{"formula": "cassiterite (SnO2)", "case": "In–Nb complex (In(Sn)–Nb(Sn)), charge 0, atom: Nb with 6 O at 1.91 to 2.05 Å, part of the defect", "xc": "PBEsol ΔSCF on r²SCAN geometries", "remark": "such values missed their lab check, which had only other elements; less sure, as charge may have moved towards the hole", "ΔE_B(Nb 3d) relative to Nb_Sn (q = +1) [eV]": -0.56}